Computed values

## PbSnO2 (Imma), (110) surface, 5.9 Å film
GGA-PBE results
avg. NN distance r_NN: 2.185 Å
slab thickness d between the centres of the outermost atoms: 4.198 Å
shortest interatomic distance: 2.144 Å

## SnGeSe2 (P21/m, no. 11), sheet, 1 layer
rev-vdW-DF2 results
avg. NN distance r_NN: 2.633 Å
thickness d from the bottommost to the topmost atom: 8.427 Å
a-axis length: 4.058 Å
unit-cell parameter b: 4.426 Å

## SnO2 (P3221, no. 154), neutral oxygen monovacancy, 27-atom cell, Sn-rich
PET-OMAD-S (machine-learned potential) results
formation energy E_f: 0.2 eV

## InAlPSb (P3m1, no. 156)
GGA-PBEsol results
V/N: 27 Å3/atom

## ScAlN2 (Pna21, no. 33), (0 1 0) facet, 3.4 Å film
DFT-LDA results
electron affinity χ: 2.2 eV

## GeS (R3m, no. 160), (11-20) facet, 7.5 Å film
GGA-PBEsol results
remark: doubtful: the cells may differ in a second way, such as a distortion that only some of them made, so their differences needn't come from the stated change
specific surface energy: 0.3 J/m^2

## TiNbC2 (P2/m, no. 10)
r²SCAN results
volumetric mass density: 6.375 g/cm³
avg. NN distance r_NN: 2.178 Å
a-axis length: 5.398 Å
unit-cell parameter b: 3.121 Å
unit-cell parameter c: 7.644 Å
∠(a, c) of the conventional cell: 90.11 deg

## ZrTa4C5 (R-3m)
r²SCAN results
average DOS within approximately ±0.4 eV of the Fermi level: 0.275 states/eV per atom